* La3YAl4O12 (Im-3m): PBE effective mass of electrons 0.55 m_e